## SrLa2CuAg5 (No. 38)
DFT (PBEsol) results
density of states within about 0.4 eV of the Fermi energy: 0.642 states/eV per atom
mixing energy relative to SrLa2Cu6 and SrLa2Ag6 in the P6/mmm structure: 9.683 meV atom⁻¹

## RhPd2Cu9 (No. 123), Vac_Rh[0], 48-site supercell
DFT (PBEsol) results
density of states within about 0.4 eV of the Fermi energy: 0.536 states/eV per atom

## ScPdP (No. 157), Ag_Pd, 1-in-9 replacement
HISS results
remark: doubtful: the average over energy may be far from the value at the Fermi level itself, and can even change the other way
density of states within about 0.4 eV of the Fermi energy: 0.137 states/eV per atom

## BaAg4As2 (P42/mnm), S substituting for As, 1 in 8
DFT (PBEsol) results
density of states within about 0.4 eV of the Fermi energy: 0.248 states/eV per atom

## PtNiCu2 (No. 139), Pd_Ni, 1-in-8 replacement
HSE06 hybrid DFT results
density of states within about 0.4 eV of the Fermi energy: 0.267 states/eV per atom
spin polarization near the Fermi level: -9.82 %
net spin magnetization integrated over the cell: 7.257 μ_B
largest on-site spin moment: 0.978 μ_B

## MnAl6 (Cmcm), In substituting for Al (site 1 of 3), 1 in 24
HSE12s results
density of states within about 0.4 eV of the Fermi energy: 0.232 states/eV per atom

## ZrTiTa2Si8 (Amm2), neutral Zr-on-Ta antisite, 36-atom cell
r2SCAN meta-GGA results
density of states within about 0.4 eV of the Fermi energy: 0.370 states/eV per atom

## Ni3C (R-3c), Cl substituting for C, 25% Cl
r2SCAN meta-GGA results
density of states within about 0.4 eV of the Fermi energy: 0.626 states/eV per atom